Within PBEsol, NaInO2 (sodium indate) [I-42d] (remark: doubtful: it relaxed to a cell whose proportions differ from the given one's by over 8%) is found to have a mean high-frequency relative permittivity of 3.800 and a static refractive index n(0) averaged over directions of 1.949.
Na2LiNb3O6 [Cm] was studied in r²SCAN+D3(BJ)-ATM, where its mean high-frequency relative permittivity equals 7.792 and its static refractive index n(0) averaged over directions equals 2.791.